Computed values

With r2SCAN meta-GGA, we obtain for Ge₂ScSb₃Te₄Se₄ (Cm, monoclinic) a computed min. direct gap of 0.245 eV.
Calculations on LiInO₂ (lithium indate) (P4/nmm, tetragonal) (under biaxial strain of -1.5% in the (001) plane) with HSE06@PBE yield a computed min. direct gap of 2.616 eV.